Calculated properties

interstitial oxygen near the interface of SiO2 on Si3N4, on the a-Si3N4 side, 1.4 Å from interface 2, bonds to Si: 2 at charge +2, 2 at charge -2 by HSE (remark: one site in one model; a metastable level; its depth differs with its charge; this method missed its lab check) → defect level (0/-1) above EV of a-Si3N4 2.29 eV, CTL (0/-1) depth below the a-Si3N4 CBM 2.16 eV, defect level (0/-1) above EV of a-SiO2 4.62 eV, CTL (0/-1) depth below the a-SiO2 CBM 2.86 eV